Simulation summary

RPBE at r²SCAN's lattice predicts that a Ga_Zn-Na_Zn pair in ZnO (charge state 0, C1 symmetry) (remark: the defect has a further local mode, which wasn't calculated) has a mean Na–O distance (defect Na to 4 O neighbours) of 2.164 Å.